formula & space group & case & functional & remark & theoretical lowest direct band-gap energy E$_{dir}$ [eV] & experiment \\
\hline
nickel diarsenide & C2/c & +3% uniaxial deformation along [001] & GW (G₀W₀@PBE) & doubtful: the step to a band edge, which was taken from another method's bands, may not hold here & 0.431 & unstrained NiAs2 (β, rammelsbergite, marcasite type, Pnnm): band gap = 0.05 eV (ceramic, approximate thermal gap from 400-500 K data, sintered sample, resistivity versus temperature) \\
YBi2O4Cl & P4/mmm & +1.5% biaxial strain in the (110) plane & BLYP & - & 1.766 & - \\